Calculated properties

At the HSE06 (relaxed in HSE06) level, substitutional F at the O site in a-InGaZnO with In:Ga:Zn = 2:3:1 (O site originally coordinated by two Ga at 1.86 and 2.06 Å and two In at 2.20 and 2.23 Å) (remark: a learned potential made the glass; not checked against measurements; one site in one model) shows an energy of the oxygen vacancy filling reaction with half a molecule of F2 (defect charge 0 unfilled and +1 filled, Fermi level at the conduction band minimum, negative if favoured) of -4.03 eV and an energy of the oxygen vacancy filling reaction with half a molecule of F2 (defect charge +2 unfilled and +1 filled, Fermi level at the conduction band minimum, negative if favoured) of -4.54 eV.

At the DD-PBE0 level, substitutional N on the O site in amorphous In-Zn-O (In:Zn = 1:3) (O site originally coordinated by two Zn at 1.99 and 2.02 Å and two In at 2.13 and 2.30 Å) (remark: a learned potential made the glass; not checked against measurements, and a related check on crystals missed; one site in one model) shows an energy of the oxygen vacancy filling reaction with half a molecule of N2 (defect charge 0 unfilled and -1 filled, Fermi level at the conduction band minimum, negative if favoured) of 0.01 eV and an energy of the oxygen vacancy filling reaction with half a molecule of N2 (defect charge +2 unfilled and -1 filled, Fermi level at the conduction band minimum, negative if favoured) of -0.33 eV.